DFT results

gaseous ZrH3
functional: PBE0-D3(BJ)
Zr-H bond length (central atom to ligand): 1.856 angstrom
IAO charge on the central Zr: 1.02 e
net atomic charge of the central zirconium atom by Bader partitioning: 1.71 e

gaseous ZrH3(SH), name: trihydrido(sulfanyl)zirconium
functional: ωB97X-D3(BJ)
distance from central Zr to ligand H: 1.845 angstrom
d(Zr–S): 2.394 angstrom
minimum H-Zr-H angle: 109 °
maximum H-Zr-H angle: 111 °
smallest H–Zr–S bond angle: 107 °
widest angle at zirconium between Zr–H and Zr–S bonds: 109 °

gaseous ZrH⁻, triplet, anion of: zirconium monohydride
functional: ωB97X-D3(BJ)
d(Zr–H): 1.957 angstrom

gaseous ZrH3⁺, singlet, cation of: zirconium trihydride
functional: ωB97X-D3(BJ)
distance from central Zr to ligand H: 1.785 angstrom
H-Zr-H bond angle: 107 °

the gas-phase ligand exchange ZrF4 + AlH3 → ZrHF3 + AlH2F
functional: ωB97X-D3(BJ)
Zr–H internuclear separation for the new bond in the first-listed product: 1.85 angstrom
Zr–H Mayer bond order in the first product (new bond): 0.97
Hirshfeld charge of Zr in the first product: 0.95 e
newly formed Al–F bond distance in product 2: 1.66 angstrom
Mayer bond order between the newly bonded Al and F atoms in the second product: 1.08
Hirshfeld atomic charge of Al in the second reaction product: 0.61 e

gaseous ZrH4⁻, doublet, anion of: zirconium tetrahydride
functional: ωB97X-D3(BJ)
distance from central Zr to ligand H: 1.946 angstrom
minimum H-Zr-H angle: 104 °
maximum H-Zr-H angle: 120 °